r²SCAN+D3(BJ)-ATM run on RbK5P2(11-20) in P3m1, no. 156, 14.1 Å thick finished: surface formation energy = 0.3 J/m^2
GGA-PBEsol run on ZrTa2NbN4 in P4mm, (110) surface, 8.8 Å film finished: surface formation energy = 1.4 J/m^2